Simulation summary

Calculations on an unsupported (101) thin film of I41/amd anatase TiO<sub>2</sub> with a thickness of 3 metal-atom layers (nothing adsorbed on either face) with r2SCAN+rVV10 (remark: not checked against measurements) yield a surface excess stress parallel to the cell edge of length 3.77 Å (positive values indicate tension) of 2.13 N/m, a surface stress component perpendicular to the 3.77 Å axis (positive in tension) of 0.39 N/m and a magnitude of the surface stress f<sub>xy</sub> (x along the 3.77 Å cell edge) of 0.01 N/m.